{"compound": "beta-Ga2O3", "space_group": "C2/m", "system": "Mg on Ga's site next to Zn on Ga's site", "method": "PBE0", "acceptor level (0/−1) above Ev [eV]": 1.37, "double acceptor level (−1/−2) above Ev [eV]": 1.98}
{"compound": "Al3Ge2O14SbSr3", "space_group": "No. 150", "system": "vacancy on the Sr sublattice", "method": "r2SCAN with HSE06 band edges", "remark": "further charges may be stable", "emission linewidth at room temperature for electron capture by the -1 charge state [eV]": 0.79}
{"compound": "NiPSc(001)", "space_group": "No. 62", "system": "Ni-terminated, with P beneath", "method": "r²SCAN", "outward displacement of the outermost Ni atoms relative to the slab centre [Å]": -0.32}
{"compound": "Sr2TbAlSe5", "space_group": "Cmc21", "system": "Er on Tb's site, in the growth that favours it most", "method": "r2SCAN+rVV10 with HSE06 band edges", "defect formation energy E^f for a mid-gap Fermi level [eV]": 0.01}
{"compound": "O2Zr", "space_group": "No. 14", "system": "interstitial Mn diffusion, monoclinic, q=+2, unpaired electrons: 3", "method": "r²SCAN", "remark": "If the spin changes on the way, to 5 unpaired electrons, the barrier in r2SCAN could be as low as 2.84 eV; If the spin changes on the way, to 5 unpaired electrons, the barrier in HSE06 could be as low as 2.46 eV", "[1 0 1] migration barrier [eV]": 3.13, "upper bound on the 3D migration barrier [eV]": 3.51}
{"compound": "Gd2Tl(0001)", "space_group": "No. 194", "system": "terminated by a half layer of Gd, with GdTl beneath", "method": "r²SCAN", "isotropic part of the surface stress tensor (positive for tension) [N/m]": 0.7}
{"compound": "BaIn2O4", "space_group": "No. 14", "system": "H interstitial", "method": "HSE", "donor level (+1/0) above Ev [eV]": 2.78, "donor level (+1/0) below Ec [eV]": 0.00}
{"compound": "AgGaO4Pd(001)", "space_group": "No. 74", "system": "terminated by a half layer of Ag, with 2 O beneath, from the bulk band edges", "method": "HSE", "electron affinity (EA) [eV]": 4.80}